P213 CoSi(111) on P63mc AlN(0001)A | r2SCAN+rVV10 with HSE06 band edges (remark: this method failed a lab check: a barrier's change between two metals on one substrate) | n-SBH: 2.67 eV | p-SBH: 2.98 eV
CaMnO3(010) [Pnma] with an In(110) [I4/mmm] overlayer | r2SCAN+rVV10 with HSE06 band edges (remark: this method failed a lab check: a barrier's change between two metals on one substrate) | n-SBH: -0.275 eV | p-SBH: 2.19 eV
Zr(0001) on CaF2(111) (fluorite structure) | r2SCAN+rVV10 with HSE06 band edges | n-SBH: 2.63 eV
ZrO2(001) (tetragonal zirconia type)–Ni(001) interface | r2SCAN+rVV10 with HSE06 band edges | n-SBH: 1.35 eV; vs observed: Ni on ZrO2: Schottky barrier for electrons 3.2 eV (ALD film on (100) Si, internal photoemission)
interface between Pt2Ge and InAs(100) | r2SCAN with HSE06 band edges (remark: this method failed a lab check: a barrier's change between two contacts on one III–V crystal; this method failed a lab check: a barrier's change between two nitrides or other such compounds on Si or Ge) | n-SBH: -0.367 eV | p-SBH: 0.616 eV
B(11-20) [R-3m] with a FeCo(110) [Pm-3m] overlayer, lattice match 2 | r2SCAN+rVV10 with HSE06 band edges (remark: this method failed a lab check: a barrier's change between two metals on one substrate) | n-SBH: 2.09 eV | p-SBH: -0.0414 eV
graphite contact to single-layer PtTe2 | r2SCAN+rVV10 with HSE06 band edges (remark: this method failed a lab check: a barrier's change between two contacts, against spectra) | n-SBH: 0.528 eV | p-SBH: 0.123 eV
BaSnO3(100) [Pm-3m] with a MgCu2(110) [Fd-3m] overlayer, lattice match 3 | r2SCAN+rVV10 with HSE06 band edges (remark: this method failed a lab check: a barrier's change between two metals on one substrate) | n-SBH: -0.462 eV | p-SBH: 3.05 eV
Cu(111) contact to single-layer InSe | r2SCAN+rVV10 with HSE06 band edges (remark: this method failed a lab check: a barrier's change between two contacts, against spectra) | n-SBH: 0.264 eV | p-SBH: 2.15 eV
interface between Zr5Ge3 and SiGe(100) | r2SCAN with HSE06 band edges | n-SBH: 0.467 eV | p-SBH: 0.568 eV
SnO2(100) [P4_2/mnm] with a RhSi(100) [P2_13] overlayer, lattice match 3 | r2SCAN+rVV10 with HSE06 band edges (remark: this method failed a lab check: a barrier's change between two metals on one substrate) | n-SBH: -0.260 eV | p-SBH: 3.11 eV
BN(0001) [P6_3/mmc] with a MoP(10-11) [P-6m2] overlayer | r2SCAN+rVV10 with HSE06 band edges (remark: this method failed a lab check: a barrier's change between two metals on one substrate) | n-SBH: 2.49 eV | p-SBH: 3.02 eV
BeTe(110) [F-43m] with a PtSe2(0001) [P-3m1] overlayer | r2SCAN+rVV10 with HSE06 band edges (remark: this method failed a lab check: a barrier's change between two metals on one substrate) | n-SBH: 1.62 eV | p-SBH: 0.759 eV
YAlO3(001) [Pnma] with a Mo(110) [Im-3m] overlayer | r2SCAN+rVV10 with HSE06 band edges (remark: this method failed a lab check: a barrier's change between two metals on one substrate) | n-SBH: 3.24 eV | p-SBH: 4.12 eV
BaZrO3(100) [Pm-3m] with a Ni3Sn4(001) [C2/m] overlayer | r2SCAN+rVV10 with HSE06 band edges (remark: this method failed a lab check: a barrier's change between two metals on one substrate) | n-SBH: 1.22 eV | p-SBH: 3.46 eV
B6P(0001) [R-3m] with an Au(111) [Fm-3m] overlayer | r2SCAN+rVV10 with HSE06 band edges (remark: this method failed a lab check: a barrier's change between two metals on one substrate) | n-SBH: 1.53 eV | p-SBH: 1.67 eV
cubic perovskite-structured KMgF3(110)–Sc(0001) interface | r2SCAN+rVV10 with HSE06 band edges | n-SBH: 2.32 eV
AlN(0001)B [P6_3mc] with a Ti5Al2C3(0001) [R-3m] overlayer, lattice match 2 | r2SCAN+rVV10 with HSE06 band edges (remark: this method failed a lab check: a barrier's change between two metals on one substrate) | n-SBH: 1.05 eV | p-SBH: 4.59 eV
interface between Er3Si5 and GaP(100) | r2SCAN with HSE06 band edges (remark: this method failed a lab check: a barrier's change between two contacts on one III–V crystal; this method failed a lab check: a barrier's change between two nitrides or other such compounds on Si or Ge; 4f levels left out) | n-SBH: 0.701 eV | p-SBH: 1.53 eV
Tl on SiGe(001) | r2SCAN with HSE06 band edges | n-SBH: 0.847 eV | p-SBH: 0.187 eV
BaAgP(0001) [P6_3/mmc] with a LuMg(111) [Pm-3m] overlayer | r2SCAN+rVV10 with HSE06 band edges (remark: this method failed a lab check: a barrier's change between two metals on one substrate) | n-SBH: 0.312 eV | p-SBH: 0.423 eV
Fm-3m Co2MnSi(110) on P63/m Si3N4(10-10) | r2SCAN+rVV10 with HSE06 band edges (remark: this method failed a lab check: a barrier's change between two metals on one substrate) | n-SBH: 3.75 eV | p-SBH: 2.04 eV
Fm-3m TiN(100) on Pnma NaMgF3(001) | r2SCAN+rVV10 with HSE06 band edges (remark: this method failed a lab check: a barrier's change between two metals on one substrate) | n-SBH: 2.03 eV | p-SBH: 7.58 eV
PbClF(001) [P4/nmm] with a Pt(100) [Fm-3m] overlayer, lattice match 2 | r2SCAN+rVV10 with HSE06 band edges (remark: this method failed a lab check: a barrier's change between two metals on one substrate) | n-SBH: 1.59 eV | p-SBH: 2.70 eV